Calculated properties

1. amorphous InGaZnO_x (In/Ga/Zn molar ratio 3/1/1), In atom (bonded to 5 O; to 6 O without the defect; 3.01 Å from the defect) at an O vacancy holding one H (charge +1; as H on metal; the missing O was bonded to 1 In and 3 Zn; nearest metals Zn at 2.0 Å, Zn at 2.1 Å, Zn at 2.4 Å, In at 2.5 Å and In at 3.0 Å): HSE06 on r2SCAN geometries (remark: such values missed their lab check, which had only other elements; a learned potential made the glass; the sign means little, as η is near 1) quadrupole coupling C_Q of ¹¹⁵In -247 MHz
2. amorphous In-Ga-Zn oxide (In:Ga:Zn = 10:1:1), In atom (bonded to 5 O; 2.26 Å from the defect) at an O vacancy holding one H (charge -1; as H on metal; the missing O was bonded to 3 In and 1 Zn; nearest metals In at 1.7 Å, In at 2.0 Å, In at 2.3 Å, In at 3.5 Å and In at 3.9 Å): LAK on r2SCAN geometries (remark: such values missed their lab check, which had only other elements; a learned potential made the glass; it may ionize in a larger cell; metals trap two of the electrons, and in HSE06 such forms are almost never as stable as charge +1) quadrupole coupling C_Q of ¹¹⁵In 292 MHz
3. amorphous InGaZnO_x (In/Ga/Zn molar ratio 2/1/1), In atom (bonded to 6 O; 2.57 Å from the defect) at interstitial H (charge -1; as a hydroxyl; nearest metals Zn at 2.3 Å, In at 2.6 Å, In at 2.7 Å, In at 3.0 Å and In at 3.0 Å): HSE06 on r2SCAN geometries (remark: such values missed their lab check, which had only other elements; a learned potential made the glass; it may ionize in a larger cell; metals trap two of the electrons, and in HSE06 such forms are almost never as stable as charge +1) quadrupole coupling C_Q of ¹¹⁵In 335 MHz
4. a-InGaZnO4 cooled at a rate of 270 × 10¹² K/s, In atom (bonded to 6 O; to 5 O without the defect; 2.68 Å from the defect) at an O vacancy holding two H (charge +2; as one H on metal and a hydroxyl; the missing O was bonded to 3 Zn; nearest metals Zn at 1.8 Å, Zn at 2.2 Å, Zn at 2.5 Å, Zn at 3.2 Å and In at 3.7 Å): LAK on r2SCAN geometries (remark: such values missed their lab check, which had only other elements; a learned potential made the glass) quadrupole coupling C_Q of ¹¹⁵In 209 MHz
5. amorphous form of In2O3, In atom (bonded to 6 O; 3.84 Å from the defect) at interstitial H (charge -1; as H on metal; nearest metals In at 1.9 Å, In at 1.9 Å, In at 2.6 Å, In at 2.6 Å and In at 3.8 Å): LAK on r2SCAN geometries (remark: such values missed their lab check, which had only other elements; a learned potential made the glass; usually not the lowest form at this charge) quadrupole coupling C_Q of ¹¹⁵In 328 MHz
6. In-Zn-O in the amorphous phase (In:Zn at. ratio 5:1), In atom (bonded to 6 O; 2.65 Å from the defect) at interstitial H (charge +1; as a hydroxyl; nearest metals In at 2.6 Å, In at 2.7 Å, In at 2.7 Å, In at 2.8 Å and In at 3.0 Å): r2SCAN (remark: such values missed their lab check, which had only other elements; a learned potential made the glass) quadrupole coupling C_Q of ¹¹⁵In -86 MHz, field-gradient asymmetry η 0.69
7. In-Ga-O in the amorphous phase (In:Ga at. ratio 3:1), In atom (bonded to 5 O at 2.14 to 2.18 Å), melt-quench model no. 1, without defects: LAK on r2SCAN geometries (remark: such values missed their lab check, which had only other elements; a learned potential made the glass) quadrupole coupling C_Q of ¹¹⁵In 224 MHz
8. In-Ga-O in the amorphous phase (In:Ga at. ratio 2:1), In atom (bonded to 6 O; 2.80 Å from the defect) at interstitial H (charge +1; as a hydroxyl; nearest metals In at 2.5 Å, In at 2.6 Å, Ga at 2.6 Å, In at 2.6 Å and In at 2.7 Å): HSE06 on r2SCAN geometries (remark: such values missed their lab check, which had only other elements; a learned potential made the glass) quadrupole coupling C_Q of ¹¹⁵In 191 MHz